Cs2NaNpF6 (Fm-3m), 237Np Mössbauer spectrum
functional: r²SCAN
Np isomer shift relative to NpAl$_2$: 34 mm/s

Cs$_2$Np$_2$SnSe$_6$ (C2/m, no. 12), 237Np Mössbauer spectrum
functional: r2SCAN+rVV10
Np isomer shift relative to NpAl$_2$: 0.00 mm/s

Cs$_2$Er$_2$NpS$_6$ (C2/m, no. 12), 237Np Mössbauer spectrum
functional: r2SCAN+rVV10
Np isomer shift relative to NpAl$_2$: -4 mm/s

Ba$_2$CuNpS$_5$ (Cmc2$_1$, no. 36), 237Np Mössbauer spectrum
functional: r2SCAN+rVV10
Np isomer shift relative to NpAl$_2$: -11 mm/s

CaLaNpO$_6$ (P$\bar{3}$1c, no. 163), 237Np Mössbauer spectrum
functional: r²SCAN
Np isomer shift relative to NpAl$_2$: -83 mm/s
neptunium nuclear quadrupole coupling e²Qq: 41.27 mm/s
electric field gradient V$_{zz}$ at Np: 21.1 ×10²¹ V/m²
Np quadrupolar asymmetry parameter η$_Q$: 0.00

Zn$_2$PaNpO$_8$ (C2/m, no. 12), 237Np Mössbauer spectrum
functional: r²SCAN
Np isomer shift relative to NpAl$_2$: -76 mm/s
neptunium nuclear quadrupole coupling e²Qq: -227.80 mm/s
electric field gradient V$_{zz}$ at Np: -116 ×10²¹ V/m²
Np quadrupolar asymmetry parameter η$_Q$: 0.60

Tl2Pb2NpO6 (C2/m), 237Np Mössbauer spectrum
functional: r²SCAN
Np isomer shift relative to NpAl$_2$: -61 mm/s

TlAgNpS$_3$ (Cmcm, no. 63), 237Np Mössbauer spectrum
functional: r²SCAN
Np isomer shift relative to NpAl$_2$: 1 mm/s

Ca2PbNpO6 (R3), 237Np Mössbauer spectrum
functional: r²SCAN
Np isomer shift relative to NpAl$_2$: -60 mm/s

Cs2MgNp2Se6 (C2/m), 237Np Mössbauer spectrum
functional: r2SCAN+rVV10
Np isomer shift relative to NpAl$_2$: 0.00 mm/s

Cs3NpF6 (C2/m), 237Np Mössbauer spectrum
functional: r²SCAN
Np isomer shift relative to NpAl$_2$: 34 mm/s

Cs4Sc3NpSe8 (R-3m), 237Np Mössbauer spectrum
functional: r2SCAN+rVV10
Np isomer shift relative to NpAl$_2$: 20 mm/s

Rb$_2$SrNpO$_4$ (P2/m, no. 10), 237Np Mössbauer spectrum
functional: r²SCAN
Np isomer shift relative to NpAl$_2$: -5 mm/s

Tl$_4$Y$_3$NpS$_8$ (R$\bar{3}$m, no. 166), 237Np Mössbauer spectrum
functional: r2SCAN+rVV10
Np isomer shift relative to NpAl$_2$: 19 mm/s

Ba4NpPu3O12 (R-3), 237Np Mössbauer spectrum
functional: r²SCAN
Np isomer shift relative to NpAl$_2$: -10 mm/s

Cs$_2$NpO$_2$(SO$_4$)$_2$ (P2$_1$/c, no. 14), 237Np Mössbauer spectrum
functional: r²SCAN
Np isomer shift relative to NpAl$_2$: -46 mm/s

Tl3NpSb2Se6 (C2/m), 237Np Mössbauer spectrum
functional: r2SCAN+rVV10
Np isomer shift relative to NpAl$_2$: 21 mm/s

LiNpNSe (R$\bar{3}$m, no. 166), 237Np Mössbauer spectrum
functional: r²SCAN
Np isomer shift relative to NpAl$_2$: -6 mm/s

RbHgNpTe$_3$ (Cmcm, no. 63), 237Np Mössbauer spectrum
functional: r2SCAN+rVV10
Np isomer shift relative to NpAl$_2$: 26 mm/s

RbAgNpSe3 (Cmcm), 237Np Mössbauer spectrum
functional: r2SCAN+rVV10
Np isomer shift relative to NpAl$_2$: 4 mm/s

KTl$_2$NpCl$_8$ (P2/m, no. 10), 237Np Mössbauer spectrum
functional: r2SCAN+rVV10
Np isomer shift relative to NpAl$_2$: -6 mm/s

RbNa$_2$NpI$_6$ (R3, no. 146), 237Np Mössbauer spectrum
functional: r²SCAN
Np isomer shift relative to NpAl$_2$: 28 mm/s

Li$_3$Np$_2$TiS$_6$ (C2/m, no. 12), 237Np Mössbauer spectrum
functional: r²SCAN
Np isomer shift relative to NpAl$_2$: 18 mm/s

neptunium tetraboride (NpB$_4$) (P4/mbm, no. 127), 237Np Mössbauer spectrum
functional: r²SCAN
Np isomer shift relative to NpAl$_2$: 15 mm/s